First-principles data

formula; space group; case; method; remark; result; measured
chalcopyrite MgSiN2; -; neutral N vacancy (V_N), 32-atom simulation cell; DFT (PBEsol); -; "cell spin magnetic moment 0.969 Bohr magnetons; largest single-site spin moment (m_max) 0.057 Bohr magnetons"; -
O3-type RuNaO2; -; -; PW91; -; magnetization M 0.25 μB per atom; -
LiSbSn2O6; R3; neutral Sn vacancy (site 2 of 2), 30-atom cell, from the pure elements; r2SCAN meta-GGA; doubtful: it includes the strain energy of another functional's geometry; formation enthalpy 2.49 eV; -
scandium indium aluminum nitride Sc2In2AlN5; C2/m; (100)-oriented surface, 18.3-Å-thick slab; PET-OMat-S (machine-learned potential); -; γ_surf 2.18 J/m^2; -
FeCu3; P4/mmm; (110) surface, 3.6 Å film; DFT (PBE); -; workfunction 4.58 eV; -
TiO2(B); -; (100)-oriented surface, 11.8-Å-thick slab; DFT-LDA; -; IP 7.84 eV; TiO2 (anatase, I41/amd): ionisation energy 7.3 eV (valence band maximum relative to vacuum)
SrPtIn2 intermetallic; Cmcm; (001)-oriented surface, 12.0-Å-thick slab; PET-OMat-S (machine-learned potential); -; γ_surf 0.74 J/m^2; -
monoclinic HfO2; P2_1/c; (010)-oriented surface, 10.4-Å-thick slab; DFT (PBE); -; IP 3.67 eV; -
rhodium iridium oxide RhIrO4; Cmmm; (100)-oriented surface, 9.6-Å-thick slab; DFT (PBE); -; "mean nearest-neighbour (NN) spacing 1.964 Å; vertical distance between the film's topmost and bottommost nuclei 8.837 Å; minimum atomic pair distance r_min 1.917 Å"; -
Ge2SnSiO8; P-1; -; rigid-ion Morse (force field); -; "isotropic shear modulus μ (Hill approximation) 143.9 GPa; Hill Young's modulus EH 366.5 GPa; ω_max(Γ) of the simulation cell 957.0 cm^-1; mixing energy relative to GeSiO4 and GeSnO4 in the P21/c structure 21.79 meV/atom"; -
GaAlN2; P3m1; neutral Al-on-Ga antisite, 36-atom cell; HSE06@PBE; -; "theoretical largest gap near EF 4.343 eV; theoretical HOMO-LUMO gap 4.343 eV"; -
1T-SnSe2; P-3m1; two-dimensional structure, 1L nanosheet; PET-OMat-S+D3(BJ) (machine-learned potential); -; cleaving energy 0.37 J/m^2; -
ordered Ga0.75Al0.25Sb; Cm; neutral antisite Ga on the Al sublattice (Ga_Al) (site 1 of 2), supercell size: 32 atoms, reference: pure elements; AM05; doubtful: it includes the strain energy of another functional's geometry; formation enthalpy -0.12 eV; -
C15 ScIr2; Fd-3m; Pt substituting for Ir, 25% Pt; DFT-LDA; -; mean density of states in a window of roughly ±0.4 eV centred on EF 0.850 states/eV per atom; -
TiP-type ZrAs; -; (11-20)-oriented surface, 3.8-Å-thick slab; r2SCAN meta-GGA; -; workfunction 4.59 eV; -
In3AlSb3N; R3m; -; MACE-MPA-0 (machine-learned potential); -; "polycrystalline transverse sound velocity 1.700 km/s; θD from elastic constants 187.6 K"; -
Pd; -; neutral interstitial N atom (N_i), 27-atom simulation cell; DFT (PBEsol); doubtful; mean density of states in a window of roughly ±0.4 eV centred on EF 1.358 states/eV per atom; -
scandium tantalum niobium oxide Sc2TaNbO8; P2; -; DFT (PBE); -; "a 4.837 Å; cell parameter along the b axis 5.750 Å; c 5.137 Å; crystal density 5.717 g cm⁻³; mean nearest-neighbour (NN) spacing 1.959 Å; cell angle beta (conventional cell) 91.19 degrees"; -
ordered Hf0.5Zr0.5Si; Pmc2_1; (010)-oriented surface, 15.7-Å-thick slab; DFT (PBE); -; workfunction 3.87 eV; -
BiS2; C2/m; (001) surface, 22.0 Å film; r2SCAN meta-GGA; doubtful: it includes the strain energy of another functional's geometry; γ_surf 0.16 J/m^2; -
PtTiSe2Te2; Cm; two-dimensional structure, 1L nanosheet; r2SCAN+D3(BJ); doubtful; IP 4.91 eV; -
NbVP2; Imm2; -; DFT (PBE); -; B0 181 GPa; -
potassium sodium cobalt fluoride K2NaCoF6; F-43m; -; DFT (PBEsol); -; volume 16.3 Å³/atom; -
HfSTe; -; Bi substituting for Te in a sheet, 8.33% Bi; DFT (PBE); -; "vertical distance between the top and bottom atoms 3.426 Å; average nearest-neighbor distance at the 3-coordinate dopant site 3.057 Å; ΔA_atom/A_atom -0.574 %"; -